Computed values

- CH3C(O)O(ads) → CH3CO(ads) + O(ads) on the Pt(111) surface: harmonic transition-state theory on optB88-vdW//rev-vdW-DF2 (remark: the same calculation in rev-vdW-DF2 missed its lab check on barriers) log10 of the forward rate constant in s⁻¹ (200 °C) -3.3, log10 of the forward rate constant in s⁻¹ (300 °C) -0.6, log10 of the forward rate constant in s⁻¹ (400 °C) 1.3, log10 of the backward rate constant in s⁻¹ (300 °C, per site at unit coverages) 5.2
- MoO2I2* → MoO2I* + I* on Mo(110) precovered with 7.1 CH3/nm², 1.12 nm² cell: harmonic transition-state theory on optB88-vdW//rev-vdW-DF2 (remark: the same calculation in rev-vdW-DF2 missed its lab check on clean surfaces' barriers; the barrier may be too high, as the path starts above the reactants' lowest state; the saddle has no imaginary mode on a rigid slab; DFT didn't follow the whole path; may be too fast, as any rise to the separated fragments isn't counted) log10 of the forward rate constant in s⁻¹ (200 °C) 3.5, log10 of the forward rate constant in s⁻¹ (300 °C) 4.9, log10 of the forward rate constant in s⁻¹ (400 °C) 6.0, log10 of the reaction probability per collision from the gas (300 °C, if the layer doesn't block it) 0.0